Simulation summary

CaLu2O4 in #227 / r2SCAN meta-GGA / electron Fröhlich coupling constant 1.84 / polaronic binding energy of a conduction electron 128 meV / e⁻ polaron eff. mass 0.59 m0 / mean LO phonon frequency ωLO 68 meV